Calculated properties

According to PBEsol on HSE06 geometries, a B-site vacancy paired with a N antisite on the B site in h-boron nitride (P6<sub>3</sub>/mmc) (at the measured lattice, charge -2, spin 1/2, about C1 symmetry, nucleus: B with 3 N at 1.43 to 1.48 Å, 2.39 Å from the atom with the most spin) has a ¹¹B Fermi contact term A<sub>iso</sub> of -0.45 MHz, a b(¹¹B) (A∥ = a + 2b) of 5.70 MHz, a C<sub>Q</sub>(¹¹B) of 2.84 MHz and a spin-up minus spin-down electron count in the atom's Voronoi cell of 0.093 electrons.